First-principles data

PBE+D3 gives Al$_{2}$NP (R$\bar{3}$m) a DOS within ~0.4 eV of E$_{F}$ of 0.191 states/eV per atom.

r2SCAN gives Au at the Ag position (AuAg) (site 3 of 5) in Sn$_{2}$CuAg$_{5}$ (Pm) (5% Au-doped) a DOS within ~0.4 eV of E$_{F}$ of 0.253 states/eV per atom.

PBEsol predicts that ordered Mo$_{0.75}$W$_{0.25}$Si$_{2}$ (Immm) has a DOS within ~0.4 eV of E$_{F}$ of 0.118 states/eV per atom, an isotropic shear modulus μ (Hill approximation) of 191.8 GPa, a modulus of elasticity (Hill average) of 447.2 GPa, a ν (Hill average) of 0.166, an aggregate compressional wave velocity V$_{P}$ of 8.133 km/s and a transverse acoustic velocity v$_{T}$ in polycrystalline form of 5.147 km/s.

BLYP predicts that Bi substituting for Ta in W2CTa (R-3m) (1 in 7) has a DOS within ~0.4 eV of E$_{F}$ of 0.539 states/eV per atom.

vdW-DF gives Ag substituting for Cu in Cu3Pt (Pm-3m) (1 in 24) a DOS within ~0.4 eV of E$_{F}$ of 0.362 states/eV per atom.

LDA predicts that Sb at the Te position (SbTe) in PtPdSTe (Pmm2) (25% Sb-doped) has a DOS within ~0.4 eV of E$_{F}$ of 0.391 states/eV per atom.

PBEsol gives Si$_{7}$C (P$\bar{4}$3m) a DOS within ~0.4 eV of E$_{F}$ of 0.095 states/eV per atom.

PBE gives Ti substituting for Mn in MnB2 (P6/mmm) (1 in 8) (remark: not the ground state) a DOS within ~0.4 eV of E$_{F}$ of 0.397 states/eV per atom, a spin polarisation in the vicinity of the Fermi level of 2.27 %, a net spin magnetization integrated over the cell of 12.61 μ_B and a maximum site-projected spin moment of 2.067 μ_B.

PBEsol gives HfTa2C3 (P-3m1) a DOS within ~0.4 eV of E$_{F}$ of 0.273 states/eV per atom.

r2SCAN+D3(BJ) predicts that Al substituting for Mo in MoRe3S4Te4 (R3m) (1 in 4) has a DOS within ~0.4 eV of E$_{F}$ of 0.320 states/eV per atom.

r2SCAN predicts that Cd at the Ga position (CdGa) in ordered IrIn$_{1.25}$Ga$_{0.75}$ (P$\bar{4}$3m) (on 1 of 6 sublattice sites) has a DOS within ~0.4 eV of E$_{F}$ of 0.409 states/eV per atom.

PBE+D3(BJ) predicts that a neutral vacancy on the Mo sublattice (VMo) (site 2 of 2) in Mo$_{2}$WTaSe$_{8}$ (Pmm2) (cell size N$_{atoms}$ = 24) has a DOS within ~0.4 eV of E$_{F}$ of 0.614 states/eV per atom.

LDA predicts that Ni2AgIn (P-6m2) has a DOS within ~0.4 eV of E$_{F}$ of 0.727 states/eV per atom.

PBEsol predicts that C at the N position (CN) in WC-type niobium(III) nitride (on 1 of 18 sublattice sites) (remark: doubtful) has a DOS within ~0.4 eV of E$_{F}$ of 0.189 states/eV per atom.

PBE predicts that Ti at the Na position (TiNa) (next to 4 Al, 4 Ge, 4 Na and 1 Si) in Al$_{2}$Na$_{2}$SiGe (P4mm) (on 1 of 8 sublattice sites) has a DOS within ~0.4 eV of E$_{F}$ of 0.283 states/eV per atom, a spin polarisation in the vicinity of the Fermi level of 18.92 %, a net spin magnetization integrated over the cell of 1.907 μ_B and a maximum site-projected spin moment of 0.913 μ_B.

PBEsol predicts that Pb at the Ta position (PbTa) in ordered Nb$_{0.5}$Ta$_{0.5}$Si (Pmm2) (on 1 of 8 sublattice sites) has a DOS within ~0.4 eV of E$_{F}$ of 0.458 states/eV per atom.